AuCa3Pd8 [#8], neutral vacant Ca site (VCa) (next to 3 Au, 1 Ca and 12 Pd), supercell of 36 atoms by r²SCAN+SOC => density of states within about 0.4 eV of the Fermi energy 0.551 states/eV per atom
Pb4S4SeSn [#44] by HSE06 hybrid DFT => V/N 26.8 Å^3/atom
CuGa3Al2O8 [Imm2], F substituting for O (next to 2 Al and 2 Ga), 1 in 16 by rMS-RPBEl (remark: doubtful: it includes the strain energy of another functional's geometry) => ΔE_sub 1.05 eV
RuCoCu4Au3 [Imm2] by r2SCAN meta-GGA => enthalpy of formation 0.15 eV per atom
C6Hf2Ta3V(100) surface [#12], thickness t = 4.7 Å by HSE12s => density of states within about 0.2 eV of the Fermi energy 0.390 states/eV per atom
MoRu2(110) surface [#12], thickness t = 5.2 Å by PET-OMat-S (machine-learned potential) => γ_surf 2.82 J/m²
EuKO3Pd [#12] by HISS => max. atomic spin moment ms 5.950 Bohr magnetons
AsKRb2 [#194], substitutional P on the As site (PAs), 1/8 substitution by PET-OMat-S (machine-learned potential) => ΔE_sub 0.44 eV
caesium selenide, (010) film, ~10 Å thick by r2SCAN meta-GGA => IP 2.57 eV
barium orthotitanate [#14] by RS-DDH => calculated largest Eg near the Fermi energy 6.534 eV, calculated HOMO-LUMO energy gap ΔEHL 6.534 eV
La2ScInO6 [P21/c], Sn substituting for In, 1 in 4 by r²SCAN+rVV10 (remark: doubtful: it includes the strain energy of another functional's geometry) => ΔE_sub 2.01 eV
Ge2Pt5(001) surface [#15], thickness t = 11.1 Å by HSE06 hybrid DFT => density of states within about 0.2 eV of the Fermi energy 0.387 states/eV per atom